DFT (r2SCAN) run on SrAu2Ga5 in C2/m finished: reflectance at 450 nm = 67 %, reflectance at 550 nm = 68 %, reflectance at 633 nm = 67 %, reflectance at 650 nm = 67 %